First-principles data

r2SCAN gives RhAl3S6 (R-3, no. 148) a mean Bader charge on aluminum atoms of 2.37 e, a mean Bader charge on rhodium atoms of 0.67 e and a mean Bader charge on sulfur atoms of -1.30 e.